Simulation summary

| Crystal | Case | Functional | QTAIM charge of the Zn atom [e] | Total Bader charge on the ligands [e] | Outward displacement Δz of the zinc atom [Å] | Length of the shortest bond between Zn and a surface atom [Å] | Number of bonds still linking the Zn atom to the surface |
|---|---|---|---|---|---|---|---|
| δ-ZnCl2(100) | top Zn atom (originally bonded to 4 Cl) carrying 1 OH (the surface has 1 Cl fewer), 1.82 nm² cell | r2SCAN+rVV10 | 1.25 | -0.65 | -0.21 | 2.27 | 3 |